crystal  symmetry  theory  ρλ along the worst axis [×10⁻¹⁶ Ω m²]
Y4Sb2AsSe  P2/m  r2SCAN+rVV10  29.1